Calculated properties

Calculations on Li4 Nb1 O7 Os1 [P1] with r²SCAN yield a formation energy of -2.15 eV/atom. Calculations on Cl1 I1 Pd1 [P2_1/c] with r2SCAN+rVV10 yield a formation energy of -0.48 eV/atom. With r²SCAN, we obtain for NaYAsBr [P4/mmm] a formation energy of -1.78 eV/atom. Calculations on Li1 Mn2 N3 [P3_112] with r²SCAN yield a formation energy of -0.57 eV/atom. With HSEsol, we obtain for Ag1 Br6 Pd1 Rb2 [I4/mmm] a formation energy of -1.02 eV/atom. With HSE06, we obtain for Fe1 H1 O4 V1 [Cc] a formation energy of -1.92 eV/atom. Calculations on As1 Cs1 Pb1 [Pmn2_1] with r2SCAN+rVV10 yield a formation energy of -0.42 eV/atom. With PBE, we obtain for Mn2 Ni1 P6 [Pnnm] a formation energy of -0.45 eV/atom. Calculations on Fe1 Ni1 Si2 U1 [P4/nmm] with r²SCAN yield a formation energy of -0.56 eV/atom. Calculations on divanadium nitride [Pnma] with r²SCAN yield a formation energy of -1.06 eV/atom. In the lab, V2N (P-31m) shows a formation enthalpy of -264.5 kJ/mol (298 K). Calculations on B2 Lu4 O9 [P1] with HSE06 yield a formation energy of -3.32 eV/atom. Calculations on Rb2TaBr4F2 [C2/m] with r2SCAN+rVV10 yield a formation energy of -2.14 eV/atom.